compound & space group & case & theory & remark & result \\
\hline
ZnVF$_6$ & P312 & constrained to the ZnNbF$_6$ lattice & HSE06 & - & calculated band-gap energy 2.99 eV \\
double perovskite NaLa$_2$TaO$_6$ & - & biaxially strained by -2.4% in the (010) plane & r2SCAN & - & lowest optical-branch frequency at the BZ center (negative for an imaginary mode) 66.49 cm^-1; ε$_∞$ (isotropic average) 4.231; polarization-averaged long-wavelength refractive index 2.057 \\
ZnCd$_4$SSe$_4$ & Imm2 & [100], [010] shear strain component = +1.5% & HSE06 & - & calculated band-gap energy 1.61 eV \\
ZrMoSi2 & P21/m & - & PBEsol & - & θ$_D$ from elastic constants 511.4 K \\
K$_3$Na$_3$Sb$_2$AsH$_3$ & R3 & - & r²SCAN+D3(BJ)-ATM & doubtful: it includes the strain energy of another functional's geometry & formation enthalpy -0.40 eV atom⁻¹ \\
CsKS & P4$_2$/mmc & - & r2SCAN & - & calculated band-gap energy 2.06 eV \\
B1 hafnium nitride & - & (111) biaxial strain, ε$_∥$ = +2%, ε$_⊥$ = 0 & r2SCAN & - & ρ$_{0λ}$ within the basal plane 6.815 10⁻¹⁶ Ω m²; bulk resistivity × MFP, c direction 7.040 10⁻¹⁶ Ω m²; strain energy E$_s$ 18.10 meV atom⁻¹; mean in-plane stress (negative in compression) 11.90 GPa \\
Ti$_2$TaSb & P4/mmm & - & LDA & - & formation enthalpy -0.38 eV atom⁻¹ \\
Ba$_3$AsCl$_3$ & Pm-3m & - & r²SCAN+D3(BJ) & - & formation enthalpy -2.38 eV atom⁻¹ \\
MgPd$_2$Ga & Cmcm & - & HSEsol & - & calculated band-gap energy 0.00 eV \\
LiBa$_2$NTe & P4/mmm & - & PBEsol & - & formation enthalpy -0.97 eV atom⁻¹ \\
KGeO$_6$I & P312 & - & PBEsol+D3(BJ) & - & static dielectric constant 7.3 \\